rhombohedral LAO [R-3c], lead substitutional on aluminum by DD-RSH-CAM => nearest-neighbour distance dNN of Pb (neighbour: O), charge +1 2.06 Å, distance of the Pb atom from the lattice site, charge +1 0.00 Å, nearest-neighbour distance dNN of Pb (neighbour: O), charge -1 2.22 Å, distance of the Pb atom from the lattice site, charge -1 0.35 Å